Computed values

With transition-state theory on r2SCAN+rVV10, we obtain for the reaction N-H* + MoOF4 → N-MoF4(OH)* on a-Si3N4 surface bearing 4.3 NH2 groups and 4.3 NH groups per nm² (A = 1.16 nm², P = 10 Pa) (remark: this method missed its lab check on sticking probabilities; a higher saddle may lie on the way; an electron probably moves on adsorption; its edge-sharing tetrahedra may be unusually reactive; one patch of a glass that a learned potential made; the saddle may be that of another motion; the slab has a lower form; with estimated vibrations) a log10 of the prefactor of the reaction from the adsorbed state in s⁻¹ (250 °C) of 12.6 and a log10 of the rate constant of the reaction from the adsorbed state in s⁻¹ (250 °C) of 0.1.

With transition-state theory on r2SCAN+rVV10, we obtain for the reaction O-[C3H9Si]* + HfCp(NMe2)3 → O-Hf(C5H5)(NMe2)2* + [C3H9Si]NMe2 (HfCp(NMe2)3 = (cyclopentadienyl)tris(dimethylamido)hafnium) at a full inhibitor layer of (dimethylamino)trimethylsilane (bound by SiMe3(NMe2) + H* → SiC3H9* + C2H7N; 2.8 per nm²) on amorphous SiO2 with 4.1 OH/nm² (A = 1.45 nm², P = 10 Pa) (remark: not checked against measurements; an unconfirmed saddle; one patch of a glass that a learned potential made; the slab has a lower form; with estimated vibrations) a log10 of the prefactor of the reaction from the adsorbed state in s⁻¹ (250 °C) of 10.2 and a log10 of the rate constant of the reaction from the adsorbed state in s⁻¹ (250 °C) of -16.3.

With transition-state theory on r2SCAN+rVV10, we obtain for the reaction [C2H5S]* + Hf(NMe2)4 → NMe2* + [C2H5S]Hf(NMe2)3 (Hf(NMe2)4 = tetrakis(dimethylamido)hafnium) at a full inhibitor layer of ethanethiol (bound by EtSH → C2H5S* + ½ H2; 6.3 per nm²) on pristine Ru(0001) (A = 1.57 nm², P = 10 Pa) (remark: not checked against measurements; an inhibitor lifts off the surface, over an unknown barrier; from a constrained structure, not a true saddle; with estimated vibrations) a log10 of the prefactor of the reaction from the adsorbed state in s⁻¹ (250 °C) of 8.6 and a log10 of the rate constant of the reaction from the adsorbed state in s⁻¹ (250 °C) of -36.3.

Calculations on the reaction [C4H9S]* + Ru(dmbd)(CO)3 → [C4H9S]Ru(dmbd)(CO)2* + CO (Ru(dmbd)(CO)3 = tricarbonyl(2,3-dimethylbutadiene)ruthenium) at a full inhibitor layer of butanethiol (bound by BuSH → C4H9S* + ½ H2; 6.1 per nm²) on pristine Cu(111) (A = 1.48 nm², P = 10 Pa) with transition-state theory on r2SCAN+rVV10 (remark: not checked against measurements; from a constrained structure, not a true saddle; with estimated vibrations) yield a log10 of the prefactor of the reaction from the adsorbed state in s⁻¹ (250 °C) of 11.1 and a log10 of the rate constant of the reaction from the adsorbed state in s⁻¹ (250 °C) of -61.8.

Calculations on the reaction WCl5 → WCl4* + Cl* at a full inhibitor layer of aniline (bound by aniline → C6H6N* + ½ H2; 4.5 per nm²) on TiN (100), bare (A = 1.78 nm², P = 10 Pa) with transition-state theory on r2SCAN+rVV10 (remark: not checked against measurements; from a constrained structure, not a true saddle; its electronic state is in doubt; the adsorbed precursor is ionized, so this holds only at about one per cell; the top may be a constrained point on the way into the layer; with estimated vibrations) yield a log10 of the prefactor of the reaction from the adsorbed state in s⁻¹ (400 °C) of 12.2 and a log10 of the rate constant of the reaction from the adsorbed state in s⁻¹ (400 °C) of 0.4.

Calculations on the reaction [C5H4N]* + Hf(NEtMe)4 → NEtMe* + [C5H4N]Hf(NEtMe)3* (Hf(NEtMe)4 = tetrakis(ethylmethylamido)hafnium) at a full inhibitor layer of pyridine (bound by pyridine → C5H4N* + ½ H2; 4.7 per nm²) on pristine W(110) (A = 1.48 nm², P = 10 Pa) with transition-state theory on r2SCAN+rVV10 (remark: not checked against measurements; a structure isn't fully relaxed; from a constrained structure, not a true saddle; with estimated vibrations) yield a log10 of the prefactor of the reaction from the adsorbed state in s⁻¹ (250 °C) of 9.4 and a log10 of the rate constant of the reaction from the adsorbed state in s⁻¹ (250 °C) of -48.0.

Calculations on the reaction [C5H9O2]* + MoCl5 → Cl* + [C5H9O2]MoCl4 at a full inhibitor layer of pivalic acid (bound by tBuCOOH + OH* → C5H9O2* + H2O; 3.6 per nm²), less one molecule per cell, on amorphous Al2O3 with 7.2 OH/nm² (A = 1.11 nm², P = 10 Pa) with transition-state theory on r2SCAN+rVV10 (remark: not checked against measurements; from a constrained structure, not a true saddle; one patch of a glass that a learned potential made; the slab has a lower form; with estimated vibrations) yield a log10 of the prefactor of the reaction from the adsorbed state in s⁻¹ (400 °C) of 10.3 and a log10 of the rate constant of the reaction from the adsorbed state in s⁻¹ (400 °C) of 1.7.

Calculations on the reaction [C4H9S]* + GaMe3 → Me* + [C4H9S]GaMe2 (GaMe3 = trimethylgallium) at a full inhibitor layer of butanethiol (bound by BuSH → C4H9S* + ½ H2; 5.9 per nm²), less one molecule per cell, on pristine Mo(110) (A = 1.54 nm², P = 10 Pa) with transition-state theory on r2SCAN+rVV10 (remark: not checked against measurements; from a constrained structure, not a true saddle; the top may be a constrained point on the way into the layer; with estimated vibrations) yield a log10 of the prefactor of the reaction from the adsorbed state in s⁻¹ (250 °C) of 10.9 and a log10 of the rate constant of the reaction from the adsorbed state in s⁻¹ (250 °C) of -0.1.

With transition-state theory on r2SCAN+rVV10, we obtain for the reaction O-H* + HfCp2Cl2 → O-Hf(C5H5)Cl2* + CpH (HfCp2Cl2 = dichlorobis(cyclopentadienyl)hafnium) at a full inhibitor layer of aniline (bound by aniline + OH* → C6H6N* + H2O; 4.2 per nm²), less one molecule per cell, on amorphous HfO2 with 6.7 OH/nm² (A = 1.19 nm², P = 10 Pa) (remark: not checked against measurements; from a constrained structure, not a true saddle; one patch of a glass that a learned potential made; with estimated vibrations) a log10 of the prefactor of the reaction from the adsorbed state in s⁻¹ (250 °C) of 11.6 and a log10 of the rate constant of the reaction from the adsorbed state in s⁻¹ (250 °C) of -11.8.